| compound | symmetry | case | theory | remark | electron-phonon coupling constant λ | electrons' mean free path at 300 K [nm] |
|---|---|---|---|---|---|---|
| C15 Zn2Mg | - | - | PBEsol | - | 0.229 | 24.05 |
| Nb2WZr | Fm-3m | in the ZrWMo2 lattice | PBEsol | - | 1.100 | 3.010 |
| TiV2Mo | F-43m | - | r2SCAN | doubtful | 1.877 | 1.105 |
| NbZrN2 | Pmma | in the TaNbN2 lattice | r2SCAN | - | 0.401 | 6.383 |
| B19 VPt | Pmma | - | r2SCAN | - | 0.724 | 3.884 |
| GaCuRh2 | Fm-3m | in the Rh2CuSn lattice | PBEsol | - | 0.298 | 8.463 |
| MgLaY | Cmcm | - | r2SCAN | - | 0.696 | 2.470 |
| GaZr6Si | Pm-3 | in the Nb6GaSi lattice | r2SCAN | - | 1.123 | 1.542 |
| GaRuSc | Cmcm | - | PBEsol | doubtful | 0.352 | 10.78 |
| TaVP2 | Pmc21 | - | r2SCAN | - | 0.328 | 4.515 |
| ZrHf3C4 | Cmmm | - | PBEsol | - | 0.178 | 22.55 |
| CuPt6Mg | Fm-3m | - | r2SCAN | - | 0.435 | 8.605 |
| Ti4CN3 | P2/m | - | r2SCAN | - | 0.629 | 4.789 |
| Ta2TiSb | Ama2 | - | PBEsol | doubtful | 1.032 | 1.308 |
| VWTa2C4 | Amm2 | - | r2SCAN | doubtful | 1.186 | 1.389 |
| InCuSr | C2/m | - | r2SCAN | - | 0.398 | 6.708 |